DFT results

Q: What does DFT-LDA give for the (10-10) surface of hexagonal diamond Sn (P63/mmc) (8.0 Å film, hydrogen-capped)?
A: The electron affinity (EA) is 3.98 eV.

Task: estimate the r2SCAN+rVV10 result for the AlGaInAs<sub>3</sub>(11-20) surface (P3m1, No. 156) (10.3 Å thick).
Answer: electron affinity (EA) 4.24 eV

Task: estimate the r2SCAN meta-GGA result for an atomically thin sheet of Sn<sub>3</sub>Ge<sub>5</sub>S<sub>3</sub>Se<sub>5</sub> (Pm, No. 6) (2L) (remark: doubtful).
Answer: electron affinity (EA) 3.96 eV

Task: estimate the DFT (PBEsol) result for the ordered Mg<sub>0.5</sub>Cd<sub>0.5</sub>Te(11-20) surface (R3m, No. 160) (9.2 Å thick).
Answer: electron affinity (EA) 3.67 eV

Q: What does HSE06 hybrid DFT give for the Zr<sub>2</sub>HfS<sub>6</sub>(11-20) surface (P-3m1, No. 164) (7.0 Å thick)?
A: The electron affinity (EA) is 4.44 eV.

Q: What does rev-vdW-DF2 give for an atomically thin sheet of SnPbO<sub>2</sub> (P4mm, No. 99) (2L) (remark: doubtful)?
A: The electron affinity (EA) is 2.16 eV.

Task: estimate the rev-vdW-DF2 result for an atomically thin sheet of ordered W<sub>0.5</sub>Mo<sub>0.5</sub>Te<sub>2</sub> (C2/m, No. 12) (2L).
Answer: electron affinity (EA) 3.97 eV

Q: What does HSE06 hybrid DFT give for an atomically thin sheet of Mo<sub>4</sub>Se<sub>5</sub>STe<sub>2</sub> (remark: doubtful)?
A: The electron affinity (EA) is 3.71 eV.

Q: What does DFT (PBEsol) give for the ordered Ga<sub>0.75</sub>Al<sub>0.25</sub>As(11-20) surface (P3m1, No. 156) (8.0 Å thick)?
A: The electron affinity (EA) is 3.92 eV.

Task: estimate the PBE0@PBE result for the ZnLiKS<sub>2</sub>(1 0 0) surface (I-4m2, No. 119) (5.9 Å thick).
Answer: electron affinity (EA) 2.57 eV

Task: estimate the DFT (PBE) result for the In<sub>3</sub>NAs<sub>2</sub>(1 0 0) surface (I-4m2, No. 119) (4.1 Å thick).
Answer: electron affinity (EA) 4.25 eV

Q: What does PBE+D3(BJ) give for an atomically thin sheet of InSb<sub>3</sub>Te<sub>6</sub> (Pm, No. 6) (2L) (remark: doubtful)?
A: The electron affinity (EA) is 4.65 eV.

Q: What does r2SCAN+D3(BJ) give for the AlInZnO<sub>4</sub>(11-20) surface (R3m, No. 160) (4.9 Å thick)?
A: The electron affinity (EA) is 4.07 eV.

Q: What does r2SCAN meta-GGA give for the ordered Sn<sub>0.5</sub>Ge<sub>0.25</sub>Si<sub>0.25</sub>(1 1 0) surface (C2/m, No. 12) (slab thickness 6.1 Å, H-passivated)?
A: The electron affinity (EA) is 3.44 eV.

Task: estimate the DFT (PBE) result for the (0001) surface of alpha-quartz GeO2 (P3221) (7.6 Å film).
Answer: electron affinity (EA) 5.35 eV

Task: estimate the DFT (PBEsol) result for the (010) surface of Ge5S2Te3 (Cm) (6.0 Å film).
Answer: electron affinity (EA) 4.26 eV

Task: estimate the DFT (PBE) result for the Bi<sub>2</sub>O<sub>2</sub>Te(1 0 1) surface (I4/mmm, No. 139) (11.5 Å thick).
Answer: electron affinity (EA) 3.39 eV

Q: What does DFT (PBE) give for the rock-salt NaF(0 0 1) surface (Fm-3m, No. 225) (6.8 Å thick)?
A: The electron affinity (EA) is 1.01 eV.

Task: estimate the DFT-LDA result for an atomically thin sheet of CdI2-type HfS<sub>2</sub> (5L).
Answer: electron affinity (EA) 5.54 eV

Q: What does r2SCAN+rVV10 give for a sheet of Sn2SSe3 (Pm) (2 layers) (remark: doubtful)?
A: The electron affinity (EA) is 5.45 eV.

Task: estimate the HSE06 hybrid DFT result for the TiGeO<sub>4</sub>(0 1 0) surface (Cmmm, No. 65) (16.3 Å thick).
Answer: electron affinity (EA) 6.18 eV

Q: What does DFT (PBEsol) give for the (111) surface of Cs2TeI6 (Fm-3m) (20.1 Å film)?
A: The electron affinity (EA) is 4.41 eV.

Task: estimate the DFT (PBE) result for the (010) surface of MgCdZnO3 (Cm) (8.3 Å film).
Answer: electron affinity (EA) 4.26 eV

Q: What does DFT-LDA give for an atomically thin sheet of ordered GaSe<sub>0.5</sub>S<sub>0.5</sub> (remark: doubtful)?
A: The electron affinity (EA) is 4.05 eV.

Q: What does HSE06@PBE give for the AuCsO(1 0 0) surface (Cmcm, No. 63) (8.7 Å thick)?
A: The electron affinity (EA) is 1.66 eV.

Q: What does HSE06@PBE give for the (110) surface of zinc-blende GaP (F-43m) (13.5 Å film)?
A: The electron affinity (EA) is 4.15 eV.
As measured, it has an electron affinity of 3.45 eV (single crystal, (110) face, cleaved surface, approximate preliminary value, photoemission).

Task: estimate the PBE0@PBE result for an atomically thin sheet of SiGeAsP.
Answer: electron affinity (EA) 3.32 eV

Task: estimate the HSE06@PBE result for an atomically thin sheet of PtZr<sub>2</sub>Se<sub>2</sub>S<sub>4</sub>.
Answer: electron affinity (EA) 4.55 eV

Task: estimate the DFT (PBEsol) result for the (10-10) surface of wurtzite CdTe (P63mc) (16.2 Å film).
Answer: electron affinity (EA) 4.31 eV
When CdTe (cubic, F-43m) is measured, the electron affinity is 4.28 eV.

Task: estimate the SCAN result for the (100) surface of B3Sb2As (Imm2) (3.6 Å film).
Answer: electron affinity (EA) 4.11 eV

Q: What does DFT-LDA give for the BC8 C(0 0 1) surface (slab thickness 4.5 Å, H-passivated)?
A: The electron affinity (EA) is 1.32 eV.

Q: What does DFT-LDA give for the MgO(0 0 1) surface (10.4 Å thick)?
A: The electron affinity (EA) is 1.74 eV.
In experiments on MgO (Fm-3m), the electron affinity is 1 eV.